DFT results

GGA-PBEsol predicts that a manganese atom occupying an iridium lattice site in MoIr₂Al (P4/mmm) (sublattice concentration 1/16) has a density of states within about 0.4 eV of the Fermi level of 0.406 states/eV per atom.

GGA-PBEsol gives Sn₂Si₅C₂Ge₅ (P1) a density of states within about 0.4 eV of the Fermi level of 0.145 states/eV per atom.